Computed values

Li$_{4}$ScF$_{7}$ (space group F-43m)
functional: DFT-r2SCAN
shear modulus G: 17 GPa
Young's modulus E: 47 GPa

KBaNbO$_{4}$ (space group I4mm)
functional: DFT-r2SCAN
volume: 15.6 Å³/atom

lithium triborate (LiB$_{3}$O$_{5}$) (space group I-42d)
functional: DFT-r2SCAN
ion-clamped dielectric constant: 2.03

KAs$_{4}$O$_{6}$I (space group P6/mmm)
functional: DFT-HSE06
calculated E$_{g}$: 3.57 eV